Computed values

According to r2SCAN+SOC, Ca2GeSe4 (space group Ama2) has a calculated minimum direct band gap of 1.980 eV.